{"formula": "otherwise hydrogen-terminated Si(110) surface", "case": "band of the antisymmetric Ge-H stretch of GeH3 bonded to Si (one mode per cell) at the reacting site after the step GeH4(g) → GeH3* + H* (at two bonded surface atoms (bare Si and bare Si)), 1.3 nm² cell", "xc": "rev-vdW-DF2", "remark": "the product may have lower forms", "average length of the stretching bonds [angstrom]": 1.545}
{"formula": "SiO₂(101) (α-cristobalite, 4.9 single silanols/nm²)", "case": "band of the antisymmetric N-C stretch of CH3 bonded to N (mixed with the rock of CH3 bonded to N; bend of OH bonded to Si; the lower in wavenumber of 2 such; one mode per cell) at the reacting site after the step O-H* + HfCp(NMe2)3 → O-Hf(C5H5)(NMe2)2* + HNMe2, 1.6 nm² cell", "xc": "PBEsol", "remark": "the product may have lower forms", "average length of the stretching bonds [angstrom]": 1.463}